DFT results

| Crystal | Symmetry | Functional | Atomic volume [Å^3/atom] |
|---|---|---|---|
| CaRuIrSi2 (calcium ruthenium iridium silicide) | #119 | MACE-MPA-0 (machine-learned potential) | 17.1 |